At the PBEsol level, intermetallic Ta$_{2}$RuAl (space group Immm) shows a density of states within about 0.2 eV of the Fermi level of 0.671 states/eV per atom, a mean Fermi velocity of 3.895 10⁵ m/s, a shear modulus (Hill average) of 98.76 GPa, a Young's modulus (Hill average) of 256.0 GPa, a Drude plasma energy (mean over directions) of 4.670 eV and a resistivity times mean free path, ρλ (mean over directions) of 10.35 10⁻¹⁶ Ω m².
According to MS-B86bl, lead germanide (PbGe$_{7}$) (space group P3m1) has a calculated band gap of 0.00 eV.
According to r²SCAN, Cs3TeO4F (space group P-43m) (remark: doubtful) has a hole mass (harmonic mean over directions) of 2.739 m_e.
At the PBEsol level, ordered Sn$_{0.2}$Ge$_{0.8}$ (space group R3m) (uniaxially strained by +1.6% along [0001]) shows a lowest optical phonon at the zone centre (negative if imaginary) of 36.80 cm⁻¹.
At the PBEsol level, LaOsGe3 (space group I4mm) shows a volume of 19.7 Å³ per atom.
At the HSE06 level, CdGa$_{4}$P$_{4}$S (space group R3m) shows a calculated smallest direct gap of 2.388 eV and a hole mass (harmonic mean over directions) of 0.277 m_e.
At the PBEsol level, indium gallium aluminum nitride (In$_{3}$GaAl$_{2}$N$_{6}$) (space group P3m1) ((0001)-plane biaxial strain: -1.2%) shows a volume of 12.8 Å³ per atom.
At the PBEsol level, lanthanum ruthenium antimonide (LaRu$_{2}$Sb$_{2}$) (space group I4/mmm) shows a volume of 21.4 Å³ per atom.
According to r²SCAN, LaH$_{2}$I (space group R$\bar{3}$m) (remark: doubtful: it includes the strain energy of another functional's geometry) has an energy of formation of -1.17 eV per atom.
At the r²SCAN level, Li2BaSiS4 (space group I-42m) shows an energy of formation of -1.62 eV per atom.
According to GW (G0W0@r2SCAN), Ag$_{2}$CdGeTe$_{2}$Se$_{2}$ (space group C2) has a calculated smallest direct gap of 0.613 eV.
According to MS0, intermetallic LiMoOsAl (space group F$\bar{4}$3m) (biaxially strained by +2.4% in the (001) plane, cell otherwise fixed) has a density of states within about 0.2 eV of the Fermi level of 0.105 states/eV per atom, an energy relative to the unstrained cell of 20.21 meV/atom and a mean in-plane stress, positive in tension of 9.559 GPa.
At the PBEsol level, intermetallic La$_{2}$AuZn$_{3}$ (space group Pmm2) shows a density of states within about 0.4 eV of the Fermi level of 0.809 states/eV per atom and a highest zone-centre vibration of the computed cell of 181.8 cm⁻¹.
According to MACE-MPA-0 (machine-learned potential), intermetallic Zn$_{2}$CuAl$_{3}$ (space group P$\bar{3}$m1) has a lowest optical phonon at the zone centre (negative if imaginary) of 30.93 cm⁻¹.
According to PET-OMAD-S (machine-learned potential), intermetallic Sc$_{2}$AgGa (space group P4/mmm) has a volume of 18.8 Å³ per atom.
At the PBEsol level, intermetallic MoCu$_{3}$ (space group P6$_{3}$/mmc) (constrained to the MoIr$_{3}$ lattice) (remark: doubtful: the average over energy may be far from the value at the Fermi level itself, and can even change the other way) shows a density of states within about 0.2 eV of the Fermi level of 0.969 states/eV per atom.